[PET-OMat-S (machine-learned potential)] CoAg5Al [I4mm]: min. optical phonon freq. at Γ (imag. as negative) = 47.38 cm-1
[HSE06] HfAu2BaSe4 [No. 23]: unit-cell parameter a = 6.470 Å, b-axis lattice constant = 8.508 Å, length of lattice vector c = 8.573 Å, crystallographic density Dx = 7.218 g/cm³, mean distance to the closest neighbouring atom = 2.581 Å
[BEEF-vdW] NiLa2As [No. 62]: V/N = 25 A^3/atom
[MACE-MPA-0 (machine-learned potential)] Ga2ZnTa [No. 123]: V/N = 16 A^3/atom
[B1WC] C14H18Br2At2N2 [P-1], -0.75% uniaxial strain along [100]: computed Eg = 3.5 eV
[HSE06] Ga8Ni3CoSc4 [No. 8]: computed Eg = 0.0 eV
[r2SCAN+SOC] Ba4TiRu3O12 [R-3m], at 7.5 GPa: highest spin moment of any atom = 1.096 Bohr magnetons, largest single-atom μ_orb (magnitude) = 0.040 Bohr magnetons
[r2SCAN+SOC] PtCrHf2 [No. 123]: near-Fermi-level density of states (DOS, window half-width ≈ 0.2 eV) = 0.676 states/eV per atom, highest spin moment of any atom = 1.256 Bohr magnetons, largest single-atom μ_orb (magnitude) = 0.029 Bohr magnetons